Within HSE06 hybrid DFT, neutral antisite Mn on the Sb sublattice in CrMnRuSb (F-43m, no. 216) (simulation box of 32 atoms) is found to have a density of states N(E) averaged over approximately EF ± 0.4 eV of 0.230 states/eV per atom, a degree of spin polarisation around EF of 34.46 %, a net spin magnetic moment per cell of 67.15 Bohr magnetons and a maximum site-projected spin moment of 4.373 Bohr magnetons.
Within HSE06 hybrid DFT, Hf substituting for La in LaAg2Al3 (P6/mmm) (1 in 9) is found to have a density of states N(E) averaged over approximately EF ± 0.4 eV of 0.242 states/eV per atom.
LaIr2Al3 (P6/mmm, no. 191) was studied in r2SCAN-L, where its density of states N(E) averaged over approximately EF ± 0.4 eV equals 0.583 states/eV per atom.
Within r2SCAN meta-GGA, neutral antisite Ga on the P sublattice (site 1 of 2) in Ga3Al3N4P2 (P3m1, no. 156) (simulation box of 36 atoms) is found to have a density of states N(E) averaged over approximately EF ± 0.4 eV of 0.078 states/eV per atom.
A Re-on-Pt substitution (next to 3 Pt and 3 Te) in mitrofanovite Pt3Te4 (R-3m, no. 166) (1/12 substitution) was studied in optB88-vdW, where its density of states N(E) averaged over approximately EF ± 0.4 eV equals 0.377 states/eV per atom.
A neutral Au vacancy (site 5 of 7) in Au13Cu3 (Amm2, no. 38) (simulation box of 32 atoms) was studied in HSE12s, where its density of states N(E) averaged over approximately EF ± 0.4 eV equals 0.210 states/eV per atom.
Ta4ScV7 (C222_1, no. 20) (intermediate defect pair) was studied in TPSS (remark: doubtful: the average over energy may be far from the value at the Fermi level itself, and can even change the other way), where its density of states N(E) averaged over approximately EF ± 0.4 eV equals 1.238 states/eV per atom.
Within rev-vdW-DF2, neutral antisite In on the Zn sublattice (site 2 of 2) in MgRh4Zn2In (P4/mmm, no. 123) (simulation box of 32 atoms) is found to have a density of states N(E) averaged over approximately EF ± 0.4 eV of 0.520 states/eV per atom.
Within r2SCAN+rVV10, ordered W3Se0.5S1.5 (Amm2, no. 38) is found to have a density of states N(E) averaged over approximately EF ± 0.4 eV of 0.690 states/eV per atom and an energy relative to the composition-weighted average of W3S2 and W3Se2 in their I4/mmm forms of 8.462 meV atom⁻¹.
A neutral Al-on-Hf antisite in HfNi4Al3 (P4/mmm) (32-atom cell) was studied in MS0, where its density of states N(E) averaged over approximately EF ± 0.4 eV equals 0.488 states/eV per atom.
An Ag-on-In substitution (site 2 of 3) in ordered CuIn1.5Ga0.5 (P-4m2, no. 115) (1/12 substitution) was studied in MS-B86bl, where its density of states N(E) averaged over approximately EF ± 0.4 eV equals 0.329 states/eV per atom.
Co substituting for Pd in Y4Pd2Ag (R-3m) (1 in 8) was studied in DFT (PBEsol), where its density of states N(E) averaged over approximately EF ± 0.4 eV equals 0.851 states/eV per atom.
A neutral Si vacancy in TaNbSi2P2 (P4mm, no. 99) (simulation box of 24 atoms) was studied in mTASK, where its density of states N(E) averaged over approximately EF ± 0.4 eV equals 0.265 states/eV per atom.
Fe substituting for Ru in WMoRu3Co3 (P-6m2) (1 in 9) was studied in WC, where its density of states N(E) averaged over approximately EF ± 0.4 eV equals 0.984 states/eV per atom.
Ti2NbPd8 (C2/m, no. 12) was studied in r2SCAN meta-GGA, where its density of states N(E) averaged over approximately EF ± 0.4 eV equals 0.543 states/eV per atom.
Within BEEF-vdW, RhAu2Bi4 (C2/m) is found to have a density of states N(E) averaged over approximately EF ± 0.4 eV of 0.479 states/eV per atom.
An Ag-on-Cu substitution in Cu3Ge (P6_3/mmc, no. 194) (1/18 substitution) was studied in r2SCAN meta-GGA, where its density of states N(E) averaged over approximately EF ± 0.4 eV equals 0.262 states/eV per atom.
A Sb-on-Po substitution in Ra2CuPoO6 (Fm-3m, no. 225) (1/4 substitution) was studied in r2SCAN meta-GGA, where its density of states N(E) averaged over approximately EF ± 0.4 eV equals 0.344 states/eV per atom.
Within WC, zeta-Cu10Sn3 (P6_3/m, no. 176) is found to have a density of states N(E) averaged over approximately EF ± 0.4 eV of 0.224 states/eV per atom.
Within r2SCAN+D3(BJ), an O-on-N substitution (next to 3 Mg, 2 Ta and 1 Ti) in Mg4Ta3TiN8 (R-3m, no. 166) (1/16 substitution) is found to have a density of states N(E) averaged over approximately EF ± 0.4 eV of 0.276 states/eV per atom.
Al substituting for In in Sc3Rh2In3 (P-62m) (1 in 9) was studied in r2SCAN meta-GGA, where its density of states N(E) averaged over approximately EF ± 0.4 eV equals 0.590 states/eV per atom.
Within DFT (PBEsol), C substituting for N in SrLaRh2N2 (P-4m2) (1 in 8) is found to have a density of states N(E) averaged over approximately EF ± 0.4 eV of 0.361 states/eV per atom.
A Cu-on-Cr substitution in WMo3CrC5 (Amm2, no. 38) (1/5 substitution) was studied in optPBE-vdW, where its density of states N(E) averaged over approximately EF ± 0.4 eV equals 0.299 states/eV per atom.
Within rev-vdW-DF2, a neutral S vacancy in Pt3TeSSe4 (P3m1) (36-atom cell) is found to have a density of states N(E) averaged over approximately EF ± 0.4 eV of 0.281 states/eV per atom.
Neutral antisite Ta on the W sublattice (next to 4 Ta, 1 V and 9 W) in TaVW4 (P4/mmm, no. 123) (simulation box of 24 atoms) was studied in r2SCAN meta-GGA, where its density of states N(E) averaged over approximately EF ± 0.4 eV equals 0.543 states/eV per atom.
Within r2SCAN meta-GGA, a neutral O interstitial in Mn3PtN (P-4m2) (40-atom cell) is found to have a density of states N(E) averaged over approximately EF ± 0.4 eV of 0.417 states/eV per atom, a degree of spin polarisation around EF of 3.68 %, a net spin magnetic moment per cell of 1.484 Bohr magnetons and a maximum site-projected spin moment of 3.598 Bohr magnetons.
SrCo2Ga3 (Cmcm, no. 63) was studied in r2SCAN meta-GGA, where its density of states N(E) averaged over approximately EF ± 0.4 eV equals 0.691 states/eV per atom.
Within BLYP, Sc2RhIn8 (P4/mmm, no. 123) is found to have a density of states N(E) averaged over approximately EF ± 0.4 eV of 0.399 states/eV per atom.
Within MS0, a Sn substitutional in W (Im-3m, no. 229) (1/54 substitution) (remark: doubtful) is found to have a density of states N(E) averaged over approximately EF ± 0.4 eV of 0.518 states/eV per atom.
Within DFT (PBEsol), CaRu2C2 (I4/mmm, no. 139) is found to have a density of states N(E) averaged over approximately EF ± 0.4 eV of 0.392 states/eV per atom.
An Er-on-Sc substitution in Sc2Co3Ga (R-3m, no. 166) (1/8 substitution) was studied in TASK (remark: doubtful), where its density of states N(E) averaged over approximately EF ± 0.4 eV equals 0.913 states/eV per atom, its degree of spin polarisation around EF equals -43.46 % and its net spin magnetic moment per cell equals 15.94 Bohr magnetons.
Within r2SCAN+SOC, a Sc-on-Y substitution in YNiAl5 (P4/mmm, no. 123) (1/4 substitution) is found to have a density of states N(E) averaged over approximately EF ± 0.4 eV of 0.302 states/eV per atom.